Simulation summary

| Formula | Space group | Theory | Result |
|---|---|---|---|
| Ga2 Mg1 Te4 | R-3m, no. 166 | r²SCAN+rVV10 | electrons per atom (filled shells, Ga 4s) 1.2; band centre from the valence band top (filled shells, Ga 4s) -7.41 eV; electrons per atom (filled shells, Ga 4p) 1.8; electrons per atom (filled shells, Te 5s) 1.7; band centre from the valence band top (filled shells, Te 5s) -11.21 eV; electrons per atom (filled shells, Te 5p) 4.5 |
| Ir2 Pt1 Y3 Zn3 | P-62m, no. 189 | r2SCAN meta-GGA | electrons per atom (filled shells, Y 4d) 2.2; band centre from the Fermi level (filled shells, Y 4d) -2.82 eV; electrons per atom (filled shells, Ir 5d) 8.3; band centre from the Fermi level (filled shells, Ir 5d) -2.48 eV; electrons per atom (filled shells, Pt 5d) 9.3; band centre from the Fermi level (filled shells, Pt 5d) -3.48 eV |
| In3 Ni5 Sn2 | Cmcm, no. 63 | r2SCAN meta-GGA | electrons per atom (filled shells, Sn 5s) 1.4; band centre from the Fermi level (filled shells, Sn 5s) -8.05 eV; electrons per atom (filled shells, Sn 5p) 2.9; band centre from the Fermi level (filled shells, Sn 5p) -3.87 eV |
| Mo1 S2 Se2 V1 | P-6m2, no. 187 | r²SCAN+rVV10 | electrons per atom (filled shells, S 3p) 4.4; band centre from the Fermi level (filled shells, S 3p) -3.48 eV |
| Al1 Au4 Ga3 Y2 | P-4m2, no. 115 | r2SCAN meta-GGA | electrons per atom (filled shells, Ga 4p) 2.5; band centre from the Fermi level (filled shells, Ga 4p) -3.37 eV; electrons per atom (filled shells, Al 3p) 2.3; band centre from the Fermi level (filled shells, Al 3p) -3.60 eV |
| Ag4 Ga4 In1 | P42/nmc, no. 137 | r2SCAN meta-GGA | electrons per atom (filled shells, Ga 4s) 1.2; band centre from the Fermi level (filled shells, Ga 4s) -6.56 eV; electrons per atom (filled shells, Ga 4p) 2.3; band centre from the Fermi level (filled shells, Ga 4p) -3.77 eV |
| K4 Mn1 O8 Tl3 | C2/m, no. 12 | r2SCAN meta-GGA | electrons per atom (filled shells, Mn 3d) 4.9; band centre from the valence band top (filled shells, Mn 3d) -2.93 eV; electrons per atom (filled shells, O 2p) 5.0; band centre from the valence band top (filled shells, O 2p) -2.72 eV |
| Cu3 Pd4 Pt1 | Immm, no. 71 | r2SCAN meta-GGA | electrons per atom (filled shells, Pd 4d) 9.4; band centre from the Fermi level (filled shells, Pd 4d) -2.55 eV; electrons per atom (filled shells, Pt 5d) 9.1; band centre from the Fermi level (filled shells, Pt 5d) -3.09 eV; electrons per atom (filled shells, Cu 3d) 9.8; band centre from the Fermi level (filled shells, Cu 3d) -2.27 eV |
| K6 O23 U5 V2 | P21/c, no. 14 | r2SCAN meta-GGA | electrons per atom (filled shells, V 3d) 2.9; band centre from the valence band top (filled shells, V 3d) -3.52 eV; electrons per atom (filled shells, O 2p) 4.6; band centre from the valence band top (filled shells, O 2p) -2.43 eV |
| Cr1 P1 S3 Se1 | C2/m, no. 12 | r²SCAN+rVV10 | electrons per atom (filled shells, Cr 3d) 4.7; band centre from the valence band top (filled shells, Cr 3d) -1.97 eV; electrons per atom (filled shells, P 3p) 2.8; electrons per atom (filled shells, Se 4p) 4.4; band centre from the valence band top (filled shells, Se 4p) -2.64 eV; electrons per atom (filled shells, S 3p) 4.5 |
| Cs2 Eu1 O12 P4 | I-4, no. 82 | r2SCAN meta-GGA | electrons per atom (filled shells, Cs 5p) 5.9; band centre from the valence band top (filled shells, Cs 5p) -10.46 eV; electrons per atom (filled shells, Eu 5d) 0.7; band centre from the valence band top (filled shells, Eu 5d) -8.18 eV; electrons per atom (filled shells, Eu 4f) 7.0; band centre from the valence band top (filled shells, Eu 4f) -0.06 eV |
| Rh1 Sc6 Zn2 | Immm, no. 71 | r2SCAN meta-GGA | electrons per atom (filled shells, Sc 3d) 1.9; band centre from the Fermi level (filled shells, Sc 3d) -1.26 eV; electrons per atom (filled shells, Rh 4d) 8.4; band centre from the Fermi level (filled shells, Rh 4d) -2.78 eV; electrons per atom (filled shells, Zn 3d) 9.9; band centre from the Fermi level (filled shells, Zn 3d) -7.31 eV |
| Au1 Hg2 In3 Li3 | P-62m, no. 189 | r2SCAN meta-GGA | electrons per atom (filled shells, In 5p) 2.6; band centre from the Fermi level (filled shells, In 5p) -2.88 eV |
| Ba1 N2 O2 Si2 | Cmc21, no. 36 | r2SCAN meta-GGA | electrons per atom (filled shells, N 2p) 4.6; band centre from the valence band top (filled shells, N 2p) -3.38 eV |
| Ba2Sr5Bi3O2 | I4/mmm | r²SCAN+rVV10 | electrons per atom (filled shells, Ba 5p) 6.0; band centre from the Fermi level (filled shells, Ba 5p) -14.84 eV; electrons per atom (filled shells, Bi 6s) 1.8; band centre from the Fermi level (filled shells, Bi 6s) -11.23 eV; electrons per atom (filled shells, Bi 6p) 4.8; band centre from the Fermi level (filled shells, Bi 6p) -2.73 eV |
| Ba4 Ca4 Sr1 | I4/mmm, no. 139 | r2SCAN meta-GGA | electrons per atom (filled shells, Ba 5p) 6.0; band centre from the Fermi level (filled shells, Ba 5p) -14.65 eV |